First-principles data

* monoclinic wolframite scandium orthoniobate: PBE density 4.689 g/cm³, mean nearest-neighbour distance 1.952 Å, unit cell dimension a 4.846 Å, cell parameter along the b axis 5.754 Å, c lattice constant 5.129 Å, β (conventional cell) 91.05 degrees
* tetragonal CsSnI₂Cl [P4/mmm]: r²SCAN density 4.107 g/cm³, mean nearest-neighbour distance 3.201 Å, unit cell dimension a 6.290 Å, c lattice constant 5.528 Å, mean separation ⟨d⟩ between iodine and its 2 closest neighbors 3.145 Å, mean separation ⟨d⟩ between chlorine and its 2 closest neighbors 2.764 Å
* cubic Fe₂CoRh [Fm3̄m]: PBEsol density 9.419 g/cm³, mean nearest-neighbour distance 2.502 Å, unit cell dimension a 5.778 Å, mean separation ⟨d⟩ between rhodium and its 8 closest neighbors 2.502 Å, mean separation ⟨d⟩ between cobalt and its 8 closest neighbors 2.502 Å
* BaSrTi2O6 [Fm-3m]: PBEsol density 5.675 g/cm³, mean nearest-neighbour distance 2.131 Å, unit cell dimension a 7.871 Å, mean separation ⟨d⟩ between strontium and its 12 closest neighbors 2.783 Å, mean separation ⟨d⟩ between barium and its 12 closest neighbors 2.783 Å
* L12 PdAu₃ [Pm3̄m]: PBE density 16.60 g/cm³, mean nearest-neighbour distance 2.911 Å, unit cell dimension a 4.116 Å, mean separation ⟨d⟩ between palladium and its 12 closest neighbors 2.911 Å, mean separation ⟨d⟩ between gold and its 12 closest neighbors 2.911 Å
* tetragonal Zr₂HfNbO₈ [I4̄2m]: PBE density 7.090 g/cm³, mean nearest-neighbour distance 2.042 Å, unit cell dimension a 5.103 Å, c lattice constant 10.47 Å, mean separation ⟨d⟩ between niobium and its 4 closest neighbors 1.978 Å, mean separation ⟨d⟩ between hafnium and its 4 closest neighbors 2.134 Å
* monoclinic ordered Al₁.₅Ga₀.₅O₃ [Cm]: PBEsol density 4.201 g/cm³, mean nearest-neighbour distance 1.800 Å, unit cell dimension a 11.96 Å, cell parameter along the b axis 2.958 Å, c lattice constant 5.677 Å, β (conventional cell) 103.8 degrees
* rhombohedral ordered PdSe₀.₇₅S₁.₂₅ [R3]: PBE density 6.084 g/cm³, mean nearest-neighbour distance 2.299 Å, unit cell dimension a 8.618 Å, c lattice constant 10.48 Å, mean separation ⟨d⟩ between selenium and its 4 closest neighbors 2.513 Å, mean separation ⟨d⟩ between sulfur and its 4 closest neighbors 2.452 Å
* orthorhombic Hf₂W₃Ti₃Si₈ [Pmm2]: PBE density 8.471 g/cm³, mean nearest-neighbour distance 2.623 Å, unit cell dimension a 3.131 Å, cell parameter along the b axis 8.065 Å, c lattice constant 9.911 Å, mean separation ⟨d⟩ between hafnium and its 12 closest neighbors 2.904 Å
* tetragonal HfGeSi₄N₈ [I4̄]: PBE density 5.141 g/cm³, mean nearest-neighbour distance 1.778 Å, unit cell dimension a 6.778 Å, c lattice constant 6.686 Å, mean separation ⟨d⟩ between germanium and its 4 closest neighbors 1.915 Å, mean separation ⟨d⟩ between hafnium and its 4 closest neighbors 2.018 Å
* rhombohedral AlInGa₂S₆ [R3]: LDA density 4.293 g/cm³, mean nearest-neighbour distance 2.390 Å, unit cell dimension a 6.173 Å, c lattice constant 16.65 Å, mean separation ⟨d⟩ between indium and its 6 closest neighbors 2.584 Å, mean separation ⟨d⟩ between aluminum and its 6 closest neighbors 2.394 Å
* monoclinic Y₂ScGaAlN₅ [Cm]: PBEsol density 5.517 g/cm³, mean nearest-neighbour distance 2.106 Å, unit cell dimension a 10.41 Å, cell parameter along the b axis 3.191 Å, c lattice constant 7.938 Å, β (conventional cell) 117.2 degrees
* cubic Cd₃Pr [Fm3̄m]: PBE (remark: not the ground state) density 7.959 g/cm³, mean nearest-neighbour distance 3.188 Å, unit cell dimension a 7.362 Å, mean separation ⟨d⟩ between cadmium and its 8 closest neighbors 3.188 Å; vs lab value: a = 7.2 Å (probably Fe3Al type (D0_3), originally reported as B32 structure)
* monoclinic Sn₂SiGe₃N₈ [Pm]: r²SCAN density 5.375 g/cm³, mean nearest-neighbour distance 1.848 Å, unit cell dimension a 8.055 Å, cell parameter along the b axis 3.159 Å, c lattice constant 8.147 Å, β (conventional cell) 117.5 degrees
* monoclinic FeCoPtPdNi₈ [Pm]: PBE density 10.36 g/cm³, mean nearest-neighbour distance 2.466 Å, unit cell dimension a 5.131 Å, cell parameter along the b axis 3.592 Å, c lattice constant 8.097 Å, β (conventional cell) 107.9 degrees
* triclinic K₈TiPbO₈ [P1]: PBEsol density 3.260 g/cm³, mean nearest-neighbour distance 2.258 Å, unit cell dimension a 6.456 Å, cell parameter along the b axis 6.475 Å, c lattice constant 9.685 Å, mean separation ⟨d⟩ between lead and its 4 closest neighbors 2.084 Å